Calculated properties

interstitial F in amorphous Ga-Zn oxide (Ga:Zn = 2:1) / HSE06 (remark: a learned potential made the glass; not checked against measurements; a lower hop is often missed; one hop doesn't show how mobile it is) / standard deviation over sites of the lowest single-hop barrier for F migration, charge -1: 0.35 eV
interstitial O in amorphous InGaZnO4 (cooled at 270 K/ps) / r2SCAN (remark: a learned potential made the glass; not checked against measurements; it may sooner change its charge at most sites; a lower hop is often missed) / standard deviation over sites of the lowest single-hop barrier (charge 0, the O-O bond passes to another pair of O): 0.19 eV
interstitial hydrogen in amorphous indium gallium magnesium oxide (In:Ga:Mg = 1:1:1) / HSE06 (relaxed in HSE06) (remark: a learned potential made the glass; not checked against measurements; only 9 of 18 sites gave a value; a larger cell would probably lower r2SCAN's barrier at some sites) / standard deviation over sites of the lowest single-hop barrier, charge -1, from H on metal to a hydroxyl: 0.56 eV
Cl-for-O substitution in amorphous Ga-Zn oxide with 5 Ga to every 1 Zn / HISS (remark: a learned potential made the glass; not checked against measurements; a lower hop is often missed; one hop doesn't show how mobile it is) / standard deviation over sites of the lowest single-hop barrier for Cl migration, charge +1: 0.97 eV